{"compound": "rhombohedral PrNdTe₂", "space_group": "R3m, No. 160", "method": "r2SCAN+rVV10", "shear modulus μ [GPa]": 32, "Young's modulus [GPa]": 81}
{"compound": "monoclinic Sr₂AgCu₂V₃O₁₂", "space_group": "C2/c, No. 15", "method": "r2SCAN+U", "shear modulus μ [GPa]": 39, "Young's modulus [GPa]": 104}
{"compound": "K15NaNi8O16", "space_group": "P4/mmm", "method": "r2SCAN+U", "shear modulus μ [GPa]": 17, "Young's modulus [GPa]": 43}
{"compound": "cubic CePd₆O₈", "space_group": "Fm-3m, No. 225", "method": "r2SCAN", "shear modulus μ [GPa]": 33, "Young's modulus [GPa]": 92}
{"compound": "orthorhombic Ca₅SnGeTe₃", "space_group": "Amm2, No. 38", "method": "r2SCAN", "shear modulus μ [GPa]": 26, "Young's modulus [GPa]": 65}
{"compound": "Pb2Se7O16", "space_group": "P1", "method": "PBEsol", "shear modulus μ [GPa]": 8, "Young's modulus [GPa]": 21}
{"compound": "rhombohedral CdGa₄Bi₄S", "space_group": "R3m, No. 160", "method": "r2SCAN+rVV10", "shear modulus μ [GPa]": 23, "Young's modulus [GPa]": 60}
{"compound": "monoclinic NdHf₃S₆", "space_group": "C2/m, No. 12", "method": "r2SCAN+rVV10", "shear modulus μ [GPa]": 45, "Young's modulus [GPa]": 111}
{"compound": "tetragonal Ba₂Ca₂Zn₃As₃F₅", "space_group": "P4/nmm, No. 129", "method": "r2SCAN", "shear modulus μ [GPa]": 33, "Young's modulus [GPa]": 83}
{"compound": "trigonal Sr₆Ca₂YO₉", "space_group": "P-31m, No. 162", "method": "r2SCAN+rVV10", "shear modulus μ [GPa]": 68, "Young's modulus [GPa]": 169}
{"compound": "hexagonal Mg₂NbB₆", "space_group": "P6/mmm, No. 191", "method": "r2SCAN", "shear modulus μ [GPa]": 190, "Young's modulus [GPa]": 432}
{"compound": "orthorhombic Mg₂NbO₂F₃", "space_group": "Pmn2₁, No. 31", "method": "r2SCAN", "shear modulus μ [GPa]": 58, "Young's modulus [GPa]": 140}
{"compound": "Mg7VO8", "space_group": "Fm-3m", "method": "r2SCAN+U", "shear modulus μ [GPa]": 130, "Young's modulus [GPa]": 311}
{"compound": "tetragonal MnCo₄", "space_group": "I4/mmm, No. 139", "method": "r2SCAN", "shear modulus μ [GPa]": 107, "Young's modulus [GPa]": 267}
{"compound": "rhombohedral YAl₃(BO₃)₃(OH)₃", "space_group": "R3, No. 146", "method": "r2SCAN+rVV10", "shear modulus μ [GPa]": 77, "Young's modulus [GPa]": 199}
{"compound": "rhombohedral tin selenide", "space_group": "R-3m, No. 166", "method": "r2SCAN+rVV10", "shear modulus μ [GPa]": 17, "Young's modulus [GPa]": 42, "experimental value": "SnSe (α, Pnma): shear modulus = 16 GPa, Young's modulus = 39 GPa"}
{"compound": "tetragonal YNbN₂", "space_group": "I4₁/amd, No. 141", "method": "r2SCAN", "shear modulus μ [GPa]": 132, "Young's modulus [GPa]": 334}
{"compound": "orthorhombic PtSi₂", "space_group": "Pnnm, No. 58", "method": "r2SCAN", "shear modulus μ [GPa]": 80, "Young's modulus [GPa]": 205}
{"compound": "rhombohedral Sr₂SbI", "space_group": "R-3m, No. 166", "method": "r2SCAN+rVV10", "shear modulus μ [GPa]": 16, "Young's modulus [GPa]": 40}
{"compound": "tetragonal Cu₂SeS", "space_group": "P4/nmm, No. 129", "method": "r2SCAN", "shear modulus μ [GPa]": 10, "Young's modulus [GPa]": 27}
{"compound": "orthorhombic IrPTe", "space_group": "Pca2₁, No. 29", "method": "r2SCAN", "shear modulus μ [GPa]": 111, "Young's modulus [GPa]": 272}
{"compound": "rhombohedral Gd₃LuGe₄O₁₄", "space_group": "R-3m, No. 166", "method": "r2SCAN", "shear modulus μ [GPa]": 119, "Young's modulus [GPa]": 302}
{"compound": "NaAg7Ta8O24", "space_group": "R3", "method": "r2SCAN", "shear modulus μ [GPa]": 75, "Young's modulus [GPa]": 196}
{"compound": "orthorhombic copper germanate", "space_group": "Pnma, No. 62", "method": "r2SCAN+U", "shear modulus μ [GPa]": 51, "Young's modulus [GPa]": 137}